First-principles data

When a C dangling bond with three Si neighbors and an added H atom near the polar 4H-SiC/SiO₂ interface in model 2 (1.0 Å from the SiO₂/4H-SiC(0001̄) C-face interface (interface 2), on the 4H-SiC side) is calculated with HSE06 (remark: one site in one model; shallow levels aren't counted; a lower structure may be missing), the q (stable for all E_F in the 4H-SiC gap) is 0.00 e.